DFT results

Crystal; Symmetry; Case; Theory; Remark; Result
a-HfO2 with an OH site density of 6.7 sites/nm²; -; "reaction [C5H7O2]* + HfCp2Me2 → Me* + [C5H7O2]Hf(C5H5)2Me* (HfCp2Me2 = bis(cyclopentadienyl)dimethylhafnium) at a full inhibitor layer of acetylacetone (enol) (bound by Hacac + OH* → C5H7O2* + H2O; 3.3 per nm²), 1.19 nm² supercell"; rev-vdW-DF2//r2SCAN+rVV10; "not checked against measurements; a product has no bond to the surface, and might desorb; one patch of a glass that a learned potential made"; final-state energy with products adsorbed, relative to reactants at infinite separation -0.04 eV
Ir(111) with 1.0 F per nm² on its terrace; -; etch step *IrF2 + *F → IrF3(g) (the Ir is an adatom, and takes F from the terrace), 1.02 nm² cell; RPBE//r2SCAN+rVV10; "not checked against measurements; a higher saddle may lie on the way; the saddle may be that of another motion"; "activation energy E_a 0.19 eV; reverse reaction barrier with the products still adsorbed 0.27 eV"
homogeneous gas reaction in which MoBr4 and Si2H6 swap ligands to yield MoHBr3 and SiH3SiH2Br; -; -; transition-state theory with Eckart tunneling on ωB97M-V//ωB97X-D3(BJ); not checked against measurements; "log10 k at 100 °C (high-pressure limit, k in cm³ molecule⁻¹ s⁻¹) -27.2; log10 k at 200 °C (high-pressure limit, k in cm³ molecule⁻¹ s⁻¹) -24.4; log10 k at 300 °C (high-pressure limit, k in cm³ molecule⁻¹ s⁻¹) -22.5; log10 k at 400 °C (high-pressure limit, k in cm³ molecule⁻¹ s⁻¹) -21.2"
β-silicon nitride; P63/m; substitutional As impurity at the Si site, total magnetic moment 0 μB for q = -1 and 1 μB for q = -2; DFT-HSE06; "it has rearranged away from the named sites; one charge is never the lowest (negative U)"; "E(−/2−) - E_VBM 5.01 eV; E_CBM - E(−/2−) 0.75 eV"
surface-hydroxylated (0001) α-Al2O3 (areal density of bridging OH = 15.3 nm⁻²); -; "surface O atom (bonded to H and Al, and to Al of the adsorbate; donating 2 H bonds to O; 0.2 Å above the adsorbate-free surface's top heavy atom) beside the adsorbed product of the step O-H* + O-AlMe(OiPr)* → (O)2Al(OiPr)* + CH4 (earlier: AlMe2(OiPr) monomer binds at O-H and loses Me as CH4), adsorbate coverage of 0.73 per nm²"; r2SCAN on r2SCAN+rVV10 geometries; the product may have lower forms; "atoms-in-molecules (AIM) charge on O in the ground state -1.55 e; Bader charge on core-ionised O, counting the hole's positive charge -0.95 e"
surface step CCHCCHCHO* + O* → CCHCCHCO* + OH* on the (0001) face of ruthenium; -; -; RPBE//rev-vdW-DF2; -; reaction barrier referenced to the separately adsorbed reactants 1.64 eV
interstitial H near the interface of Si3N4 on the polar faces of GaN; -; 0.9 Å into the amorphous Si3N4 from interface 2, the N face, (000-1), of GaN against Si3N4, bonded to 1 N at charge +1, bonded to 1 Si at charge -1; HISS; "one site in one model; the same calculation in HSE06 missed its lab check"; effective correlation energy U_eff at charge state 0 -3.52 eV
(001) rs-MgO/rs-BeO SL; -; 1 and 1 cation planes in turn, stress-free, space group P21, pseudocubic axes a ≤ b, single domain at 0 K and fixed strain; r2SCAN+rVV10 with PBEsol's Born charges and ε∞; "not checked against measurements; the rock-salt cell is probably only metastable; r2SCAN+rVV10 misses the rise in permittivity seen in real (Be,Mg)O films"; "lowest principal value of the static dielectric constant κ 6.83; intermediate principal static dielectric constant 7.84; static relative permittivity ε_r (maximum principal value) 8.18"
HfSi2; Cmcm; interstitial O; PBEsol + defect scattering theory; not checked against measurements; Δρ_0,avg/c in the dilute limit 30.6 μΩ cm per at.%
V_O in amorphous In-Ga-Zn-O (In:Ga:Zn = 2:1:2 at. ratio); -; 161-atom supercell, sample 1; DFT-HSE06; "a learned potential made the glass; not checked against measurements; corrected for the glass's own relaxation"; percolation barrier for migration, referenced to the deepest site, charge +2 1.30 eV
a-SiO2 surface at a coverage of 4.1 Si-CH3 nm⁻²; -; etch step (*O)3Si(CH3) + HCl(g) → (*O)3SiCl + CH4(g) (HCl replacing CH3), initial coordination shell of the reacting Si: 3 O at 1.62, 1.64 and 1.67 Å plus 1 C at 1.85 Å, scissile bond 1.85 Å, supercell area 1.45 nm²; HSE06-D3(BJ)//r2SCAN+rVV10; "r2SCAN+rVV10 missed its lab check on barriers; may include the release of crowding strain; one patch of a glass that a learned potential made; one site of one small amorphous model"; "E_a (from the adsorbed state) 2.00 eV; relative TS energy (separated reactants = 0) 1.67 eV; E(TS) − E(adsorbed products) 2.93 eV"
GaN (space group P63mc) with 2.08% Te occupancy of the N sites (9.2×10²⁰ Te atoms per cm³); -; periodic neutral impurities, r2SCAN lattice of the undoped host, spin-orbit coupling neglected; LAK on r2SCAN geometries; not checked against measurements; "change in VBM energy due to doping, with the host atom cores as reference 0.095 eV; band-unfolding weight of the VBM state 80 %; percentage contribution of tellurium to the valence band maximum (VBM) 11 %; doping-induced conduction band edge shift (aligned at the host cores) -0.034 eV; unfolded spectral weight of the conduction band minimum 94 %; proportion of the CBM wavefunction residing on Te 0.6 %"